DFT results

crystal & symmetry & functional & result \\
\hline
Ba2Sr3Nb10O30 & P1 & r2SCAN & average Bader volume per Ba atom 23.4 Å³; average Bader volume per Sr atom 16.1 Å³; average Bader volume per Nb atom 9.1 Å³; average Bader volume per O atom 14.4 Å³ \\
Ca3 In3 Zn2 & Cmcm & r2SCAN & average Bader volume per Ca atom 15.9 Å³; average Bader volume per Zn atom 25.1 Å³; average Bader volume per In atom 35.6 Å³ \\
FeCo2 & P4/mmm & r2SCAN & average Bader volume per Fe atom 10.8 Å³; average Bader volume per Co atom 11.5 Å³ \\
C1 Se2 Ta2 & R$\bar{3}$m & r2SCAN+rVV10 & average Bader volume per Ta atom 11.9 Å³; average Bader volume per C atom 12.0 Å³; average Bader volume per Se atom 25.5 Å³ \\
FePd6Pt2 & P42/mnm & r2SCAN & average Bader volume per Fe atom 10.1 Å³; average Bader volume per Pd atom 14.7 Å³; average Bader volume per Pt atom 17.2 Å³ \\
ScNiRhSn & F-43m & r2SCAN & average Bader volume per Sc atom 10.0 Å³; average Bader volume per Ni atom 14.8 Å³; average Bader volume per Rh atom 20.0 Å³; average Bader volume per Sn atom 18.4 Å³ \\
Ir1 Mg2 O8 Pt1 & Cmmm & r2SCAN & average Bader volume per Mg atom 4.6 Å³; average Bader volume per Pt atom 11.8 Å³; average Bader volume per Ir atom 10.6 Å³; average Bader volume per O atom 12.4 Å³ \\
Ca2 Li2 O7 Si2 & P6$_1$22 & r2SCAN & average Bader volume per Li atom 3.1 Å³; average Bader volume per Ca atom 12.1 Å³; average Bader volume per Si atom 2.8 Å³; average Bader volume per O atom 16.9 Å³ \\
Au3 Cs2 Rb1 & P4/mmm & r2SCAN & average Bader volume per Cs atom 35.8 Å³; average Bader volume per Rb atom 27.1 Å³; average Bader volume per Au atom 41.9 Å³ \\
Ag5 Al2 Au5 & C2/m & r2SCAN & average Bader volume per Ag atom 16.6 Å³; average Bader volume per Au atom 21.5 Å³; average Bader volume per Al atom 7.2 Å³ \\
Nb2 Ta5 & I4/mmm & r2SCAN & average Bader volume per Ta atom 18.2 Å³; average Bader volume per Nb atom 17.5 Å³ \\
F6 Li1 Rb2 Ru1 & Fm$\bar{3}$m & r2SCAN & average Bader volume per Rb atom 21.7 Å³; average Bader volume per Li atom 3.3 Å³; average Bader volume per Ru atom 11.8 Å³; average Bader volume per F atom 13.6 Å³ \\
Hg1 O2 Rb6 & P$\bar{3}$1m & r2SCAN+rVV10 & average Bader volume per Rb atom 39.1 Å³; average Bader volume per Hg atom 89.0 Å³; average Bader volume per O atom 22.1 Å³ \\
Co1 Cr1 Ni1 & Imm2 & r2SCAN & average Bader volume per Cr atom 10.2 Å³; average Bader volume per Co atom 11.8 Å³; average Bader volume per Ni atom 11.9 Å³ \\
Y2Pd4In3 & Cmce & r2SCAN & average Bader volume per Y atom 16.5 Å³; average Bader volume per Pd atom 22.4 Å³; average Bader volume per In atom 20.1 Å³ \\
La5Ni2 & C2/c & r2SCAN & average Bader volume per La atom 30.3 Å³; average Bader volume per Ni atom 26.4 Å³ \\